1. AlCo4Ge3 in R3: r2SCAN site-resolved magnetic moment (Al) -0.04 μB
2. NpUAc2O8 in P-1: r2SCAN site-resolved magnetic moment (U) 0.88 μB, site-resolved magnetic moment (Np) 1.83 μB
3. AlCo3 in P4/mmm: r2SCAN site-resolved magnetic moment (Al) -0.06 μB
4. AuPd6Fe5 in Immm: r2SCAN site-resolved magnetic moment (Au) 0.07 μB
5. Co10CrTi4Ge5 in R-3m: r2SCAN site-resolved magnetic moment (Cr) 2.44 μB
6. PbPuV2O8 in C2/m: r²SCAN+U site-resolved magnetic moment (Pu) 3.52 μB
7. Sr6BiFeB6O18 in R-3: r²SCAN+U site-resolved magnetic moment (Fe) 4.05 μB
8. RhNiMn6 in P4/mmm: r2SCAN site-resolved magnetic moment (Ni) 0.41 μB, site-resolved magnetic moment (Rh) 0.14 μB
9. PbFCl-type EuOCl in P4/nmm: r2SCAN site-resolved magnetic moment (Eu) 6.00 μB, site-resolved magnetic moment (O) -0.17 μB
10. RhY6Te2 in P-62m: r²SCAN+rVV10 site-resolved magnetic moment (Rh) 0.06 μB
11. TiInRb2Cl6 in P21/c: r²SCAN+U+rVV10 site-resolved magnetic moment (Ti) 0.84 μB
12. C12H8CuN4O2 in P21: r²SCAN+rVV10 site-resolved magnetic moment (Cu) 0.62 μB